crystal, symmetry, system, functional, remark, result, experimental value
BaSrPdGa, R3m, -, LDA, -, E_f -0.52 eV per atom, -
Sc3NiCu2, No. 65, +1.5% equibiaxial strain in (001), PBEsol, -, wavenumber of the lowest-lying optical phonon at the Brillouin zone centre (negative if imaginary) 41.26 1/cm, -
L12 MnNi3, No. 221, +2% [110] uniaxial strain, HSE06, -, calculated band gap 0.00 eV, "unstrained MnNi3 (ordered fcc, Pm-3m): band gap = 0 eV (metallic, no gap)"
Mg2ScZrAu2Ag2, No. 115, -, PET-OMat-S (machine-learned potential), -, elastic modulus C44 41.07 GPa; Poisson's ratio νH in the Hill approximation 0.365; aggregate compressional wave velocity VP 3.814 km/s; polycrystalline transverse sound velocity 1.757 km/s; Debye temperature derived from elastic moduli 220.8 K, -
Sn4Pb, No. 87, -, HSE06, without LO-TO splitting, maximum zone-center phonon frequency (no LO-TO splitting) 90 1/cm, -
Ga3AlPN3, No. 6, +1.6% axial strain along [100] at fixed cross-section, r2SCAN, -, average nearest-neighbour interatomic distance 2.003 angstrom; smallest first-neighbour distance of phosphorus 2.217 angstrom; maximum first-shell bond length around phosphorus 2.293 angstrom, -
VMnGa2, F-43m, -, LDA, -, E_f -0.05 eV per atom, -
Ba2AuTlO4, No. 123, -, r2SCAN, -, average volume per atom 19.7 Å3/atom, -
wurtzite ZnS, No. 186, +1% equibiaxial strain in (10-10), PBEsol+D3, -, E_strained − E_unstrained 1.727 meV per atom; mean in-plane normal stress in the tension-positive convention 1.324 GPa, -
TiSnPtSe6, No. 149, -, optB86b-vdW, -, E_f -0.55 eV per atom, -
Cs3RbSe2, No. 115, -, r2SCAN, -, lattice parameter a 5.912 angstrom; c-axis length 8.359 angstrom; density 3.649 g/cm3; average nearest-neighbour interatomic distance 3.610 angstrom, -
Rh2Co3Ni, No. 12, -1% [001] uniaxial strain, HSE06, -, average volume per atom 12.8 Å3/atom, -